r²SCAN gives an arsenic-on-antimony substitution (next to 3 Al and 1 In) in monoclinic Al3In4P5Sb2 (space group Cm) (1 in 4) a lattice parameter along the a axis of 18.02 Å, a b lattice parameter of 4.147 Å, a unit-cell edge length c of 10.19 Å, an average distance from the dopant site to its 4 nearest neighbors of 2.529 Å and a relative change in volume per atom of -1.785 %.